Computed values

MgNi2In (P63/mmc), (10-10) slab, 3.7 Å film / PBEsol / surface energy: 1.75 J/m2
Ti3IrCo2 (P-3m1), (10-10) slab, 11.0 Å film / PBEsol / mean distance to the nearest neighbour: 2.448 Å / distance between the film's outermost nuclei: 9.663 Å / shortest distance between two atoms: 2.274 Å
ordered Mg2.5Zn0.5Ag (Pbam), neutral missing zinc atom, 32-atom cell / PBEsol / density of states within about 0.4 eV of the Fermi level: 0.312 states/eV per atom
W2ZrMoS8 (Pmm2) / r2SCAN+rVV10 / volume: 19.0 Å³/atom
pyrite-type GeN2 (Pa-3), Ag substituting for Ge, 1 in 16 / LDA / net spin moment of the cell: 1 μB / largest spin moment on one atom: 0.281 μB
InNiSn (F-43m), nickel-site copper, 1 in 8 / rMGGAC / density of states within about 0.4 eV of the Fermi level: 0.333 states/eV per atom
ordered Hg0.5Zn0.5Se (Pna21), (100) slab, 7.2 Å film / HSE06 / ionization potential: 6.08 eV
WIr5Al4 (P4/mmm), (110) slab, 6.2 Å film / HSE06 (remark: doubtful: it includes the strain energy of another functional's geometry) / surface energy: 2.68 J/m2
RbFeO6I (P312), (11-20) slab, 7.5 Å film / PBEsol / magnetic moment: 0.37 μB/atom
zircon-type ZrSiO4, silicon-site beryllium, 1 in 8 / HSE06 (remark: doubtful: the run may have ended in a false, metastable or unconverged electronic or spin state) / calculated gap between filled and empty levels: 0.000 eV
W3Mo2Si10 (I4/mmm) / PBEsol / density of states within about 0.4 eV of the Fermi level: 0.127 states/eV per atom
La4Hf3O12 (R-3) / HSE06 / density: 8.294 g/cm³ / mean distance to the nearest neighbour: 2.127 Å / lattice constant a: 5.774 Å / lattice constant c: 26.69 Å / mean distance from Hf to its 6 nearest neighbours: 2.080 Å
MgAg8Sn2 (C2/m), (110) slab, 7.9 Å film / HSEsol / calculated band gap: 0.00 eV
Y2HfN3 (I4/mmm), yttrium-site tantalum, 1 in 10 / r2SCAN / density of states within about 0.4 eV of the Fermi level: 0.199 states/eV per atom
Sr3Ca2Sb3 (P63/mcm), neutral O interstitial, 32-atom cell, from the pure elements / PBEsol / formation energy: -5.14 eV
Ti2Ta2Zn (Fmmm), (100) slab, 3.5 Å film / PBEsol / work function: 4.13 eV